Computed values

## CuBiCsCl₆ (space group C2)
r2SCAN+U+rVV10 results
magnetisation μ0M: 0.039 T